First-principles data

At the PET-OMat-S (machine-learned potential) level, InGaP2O8 (space group C2) shows a bulk modulus K of 15 GPa.
According to PBEsol, CdTl4Sb4Te (space group R3m) has a bulk modulus K of 36 GPa.
At the SevenNet-0 (machine-learned potential) level, GaAl6Sb4As3 (space group R3m) shows a bulk modulus K of 53 GPa.
At the PBEsol level, Co2SiGe3 (space group Pn-3m) shows a bulk modulus K of 151 GPa.
At the PET-OMat-S (machine-learned potential) level, WAgPtNi (space group I-4m2) shows a bulk modulus K of 216 GPa.
At the PBEsol level, HfTiIr6 (space group Fm-3m) shows a bulk modulus K of 315 GPa.
According to PBEsol, AgHg2GaSe2S2 (space group Fmm2) has a bulk modulus K of 60 GPa.
According to PET-OMAD-S (machine-learned potential), Nb5VSn2 (space group P-4m2) (remark: doubtful: the cell is unstable against strain in DFT) has a bulk modulus K of 154 GPa.
At the PET-MAD-S 1.6 (machine-learned potential) level, Ta2NbSi2C5 (space group P3m1) shows a bulk modulus K of 210 GPa.
According to rev-vdW-DF2, PtPd2Al (space group P4/mmm) has a bulk modulus K of 194 GPa.
According to LDA, Sr3Se2Te (space group P-3m1) has a bulk modulus K of 46 GPa.
According to r2SCAN, GaAl2Sb3 (space group C222_1) has a bulk modulus K of 55 GPa.
At the PBEsol level, Ca2ScTaO6 (space group P4/mmm) shows a bulk modulus K of 167 GPa.
At the PET-OMat-S (machine-learned potential) level, In3Ga4SbAs6 (space group Cm) shows a bulk modulus K of 50 GPa.
At the PET-OMat-S (machine-learned potential) level, CaZnGa3 (space group I-4m2) shows a bulk modulus K of 51 GPa.
At the PBEsol level, CsKPdSi2 (space group P-6m2) shows a bulk modulus K of 20 GPa.
According to AM05, Cd2Zn2STe3 (space group P3m1) has a bulk modulus K of 51 GPa.
According to HSE06, PdPtSn2 (space group Pmn2_1) has a bulk modulus K of 117 GPa.
At the MACE-MPA-0 (machine-learned potential) level, YScCu (space group P4/nmm) shows a bulk modulus K of 70 GPa.
At the PET-OMat-S (machine-learned potential) level, Be2CdZn3Te6 (space group P3m1) shows a bulk modulus K of 44 GPa.
At the PBEsol level, La2PtZnN (space group P4/mmm) shows a bulk modulus K of 101 GPa.
According to r2SCAN, chalcopyrite CdGeP2 has a bulk modulus K of 74 GPa.
According to r2SCAN, Be3CdSe2Te2 (space group C2) has a bulk modulus K of 61 GPa.
According to PBEsol, YScIrZn (space group F-43m) has a bulk modulus K of 114 GPa.